DFT results

Calculations on K₂BO₂(OH) (Pnma, orthorhombic) with r2SCAN + spin-orbit coupling yield an electronic band gap at the r2SCAN+SOC level of 4.19 eV.
With r2SCAN+rVV10, we obtain for C22H16O2 (P1) a mean atoms-in-molecules (AIM) charge on C of 0.06 e, a mean atoms-in-molecules (AIM) charge on H of 0.06 e and a mean atoms-in-molecules (AIM) charge on O of -1.20 e.